Calculated properties

Task: estimate the DFT-r2SCAN result for Zr2Ni2Sn in P42/mnm.
Answer: states at Fermi level with spin-orbit coupling 0.54 per eV per atom

Task: estimate the r²SCAN+rVV10 result for yttrium monotelluride in P4/nmm.
Answer: states at Fermi level with spin-orbit coupling 0.48 per eV per atom

Q: What does DFT-r2SCAN give for C15 HfFe2?
A: The states at Fermi level with spin-orbit coupling is 0.47 per eV per atom and the cohesive energy with spin-orbit coupling is 5.34 eV/atom.

Q: What does DFT-r2SCAN give for SrZrPt2 in P4/mmm?
A: The states at Fermi level with spin-orbit coupling is 0.54 per eV per atom.